First-principles data

r2SCAN+rVV10 run on Mg3Sb2 (I-42d, #122) finished: magnetic moment = 0.00 μ_B/atom
r2SCAN meta-GGA run on B2CaO4 (P-3c1, #165) finished: magnetic moment = 0.00 μ_B/atom
r2SCAN meta-GGA run on AlAuCuInTe4 (I-4, #82) finished: magnetic moment = 0.00 μ_B/atom
r2SCAN meta-GGA run on Ga4N4OZn (R3m, #160) finished: magnetic moment = 0.00 μ_B/atom
r2SCAN meta-GGA run on Hf3O12Pb4Ti (R3, #146) finished: magnetic moment = 0.00 μ_B/atom
r2SCAN meta-GGA run on Se2SiY3 (Immm, #71) finished: magnetic moment = 0.00 μ_B/atom
r2SCAN+rVV10 run on In3SbTe3 (Cm, #8) finished: magnetic moment = 0.00 μ_B/atom
r2SCAN+U run on Ni2O7Tl2 (Imma, #74) finished: magnetic moment = 0.00 μ_B/atom
r2SCAN+rVV10 run on monoclinic NbTe2 (C2/m, #12) finished: magnetic moment = 0.00 μ_B/atom
HSE06+D3 run on Br2Ti (P63/mmc, #194) finished: magnetic moment = 0.00 μ_B/atom
r2SCAN+U run on Bi25FeO39 (P1) (remark: the magnetic order is undecided) finished: magnetic moment = 0.08 μ_B/atom
DFT (PBEsol) run on Tc2VW (Fm-3m, #225) finished: magnetic moment = 0.00 μ_B/atom
revTPSS run on AgAl5 (R-3m, #166) finished: magnetic moment = 0.00 μ_B/atom
HSE06+D3 run on CuF2Na (R-3m, #166) finished: magnetic moment = 0.00 μ_B/atom
r2SCAN meta-GGA run on As6KNaSi3Sn (C2/c, #15) finished: magnetic moment = 0.00 μ_B/atom
r2SCAN meta-GGA run on KInSiTe4 (I222) finished: magnetic moment = 0.00 μ_B/atom
HSE06 hybrid DFT run on GaLuO3 (P63cm, #185) finished: magnetic moment = 0.00 μ_B/atom
r2SCAN meta-GGA run on KCl (P63/mmc) finished: magnetic moment = 0.00 μ_B/atom
r2SCAN meta-GGA run on Al3Ga3O8 (P-1, #2) finished: magnetic moment = 0.00 μ_B/atom
r2SCAN meta-GGA run on S3SiY (R-3, #148) finished: magnetic moment = 0.00 μ_B/atom
r2SCAN meta-GGA run on Ba6O16Pb10S6Se4Zr5 (I4/mmm, #139) finished: magnetic moment = 0.00 μ_B/atom
r2SCAN+rVV10 run on Ba4PtSb2 (I-42d, #122) finished: magnetic moment = 0.00 μ_B/atom
optB86b-vdW run on Sc2Ti (P6/mmm, #191) finished: magnetic moment = 0.00 μ_B/atom
r2SCAN+rVV10 run on Al8F3MgNO13 (P-1, #2) (remark: the magnetic order is undecided) finished: magnetic moment = 0.03 μ_B/atom
r2SCAN meta-GGA run on Ir4Li2NiOs (Pmm2, #25) finished: magnetic moment = 0.00 μ_B/atom
r2SCAN+rVV10 run on AsF6Hg (R-3, #148) finished: magnetic moment = 0.00 μ_B/atom
r2SCAN+U run on BiGd3O14Ti4 (P21, #4) (remark: the magnetic order is undecided) finished: magnetic moment = 0.00 μ_B/atom
r2SCAN+rVV10 run on PbAs2Te4 (P21/m) finished: magnetic moment = 0.00 μ_B/atom
r2SCAN+rVV10 run on MgHg2Cd2Se5 (I-4m2) finished: magnetic moment = 0.00 μ_B/atom
r2SCAN meta-GGA run on N4Y3Zn2 (R-3m, #166) finished: magnetic moment = 0.00 μ_B/atom
r2SCAN meta-GGA run on La2Lu5Pd4 (I4/mmm, #139) (remark: the magnetic order is undecided) finished: magnetic moment = 0.07 μ_B/atom
r2SCAN meta-GGA run on Hf4Pd3Se (Amm2, #38) finished: magnetic moment = 0.00 μ_B/atom